Computed values

compound & space group & theory & result \\
\hline
C9H8CuN4O3 & P-1 & r2SCAN+rVV10 & average Bader charge of Cu 1.22 e; average Bader charge of C 0.36 e; average Bader charge of O -1.21 e; average Bader charge of N -0.48 e; average Bader charge of H 0.14 e \\
Ca2Cu3 & Cmce & r²SCAN & electronic density of states at the Fermi level N(EF) 0.48 per eV per atom \\
Ge2SeS & R3m & r2SCAN+rVV10 shifted to the HSE06 gap & ordinary index no at 589 nm (E ⊥ c) 3.43; real part of the refractive index for E ∥ c at 589 nm 3.41 \\
Mg2Pd3Au2 & C2/m & r²SCAN & ε2^inter(3 eV) 9.5; ε2^inter(5 eV) 4.9 \\
KCe(SO4)2·H2O & P21/c & r2SCAN+U & formation enthalpy -2.12 eV atom⁻¹ \\
SmGd3Al4O12 & Pm & r²SCAN & average volume per atom 10.4 A^3/atom \\
La4YIn5 & P4/mmm & r²SCAN & spectral extent of optical hyperbolicity 0.00 eV; ⟨ε2^inter⟩ (800–2500 nm) 40 \\
Li3SmHo2S6 & C2/m & r²SCAN & out-of-plane hole effective mass (⊥ ab) 0.45 mₑ; effective mass of holes in the a direction 2.2 mₑ; hole eff. mass (b direction) 2.2 mₑ \\
C4H4N4O2 & P21/c & r2SCAN+rVV10 & mean atoms-in-molecules (AIM) basin volume for C 7.8 Å^3; mean atoms-in-molecules (AIM) basin volume for H 4.0 Å^3; mean atoms-in-molecules (AIM) basin volume for O 16.9 Å^3; mean atoms-in-molecules (AIM) basin volume for N 13.1 Å^3 \\
Sr3YCrO6 & R-3c & r2SCAN+U & shear modulus 69.4 GPa; Young's modulus 173 GPa; Poisson's ratio 0.25; calculated density 5.34 g/cc; bulk modulus 115 GPa; universal anisotropy 0.35 \\
Ba2AuZrS5 & Cmc21 & r2SCAN+rVV10 & average volume per atom 25.0 A^3/atom \\
BaAg5Al2 & Immm & r²SCAN & principal EFG component Vzz at the Ba site 4.58 ×10²¹ V/m²; barium electric field gradient (EFG) asymmetry parameter 0.93; Ba NQCC (absolute value) 26.1 MHz; highest-frequency Ba NQR line 14.9 MHz; principal EFG component Vzz at the Al site -1.99 ×10²¹ V/m²; aluminum electric field gradient (EFG) asymmetry parameter 0.71 \\